Calculated properties

vacuum-separated HfO₂ (110) slab containing 8 cation planes and constructed from the non-centrosymmetric orthorhombic structure (space group Pca2_1), [001] polar axis, added O coverage of 3 per 36 Å² on each face, bound as peroxide by r²SCAN+rVV10 (remark: the same calculation in HSE06 missed its lab check; the k-mesh can miss a band edge) -> ionisation energy (from the bulk band edge, face with the higher vacuum level) 8.71 eV, ionisation energy (from the bulk band edge, face with the lower vacuum level) 8.26 eV
vacuum-separated ZrO₂ (100) slab containing 6 cation planes and constructed from the non-centrosymmetric orthorhombic structure (space group Pca2_1), polar axis along c, under -1.5% biaxial strain, clean surfaces by HSE06 on r²SCAN+rVV10 geometries (remark: this method missed its lab check; the k-mesh can miss a band edge) -> ionisation energy (from the bulk band edge, mean of both faces) 8.65 eV
a free-standing (001) film of 6 cation layers cut from tetragonal (P42/nmc) Hf0.5Zr0.5O2, indexed on a 3.6 × 3.6 × 5.2 Å cell, Hf and Zr in alternate planes, with 1 × (O replaced by NH) on each face per 26 Å² cell by r²SCAN+rVV10 (remark: not checked against measurements; sensitive to the arrangement of H; the k-mesh can miss a band edge) -> ionisation energy (mean of both faces) 5.80 eV, electron affinity (mean of both faces) 2.58 eV, calculated band gap (counting any surface states) 3.22 eV